{"formula": "berlinite (AlPO4)", "sg": "P3121", "xc": "r²SCAN", "maximum thickness-shear-mode (TSM) coupling coefficient k² [%]": 2.4, "max. e31,f (clamped film) [C m⁻²]": 0.19, "maximum thin-film energy harvesting figure of merit [GPa]": 0.9}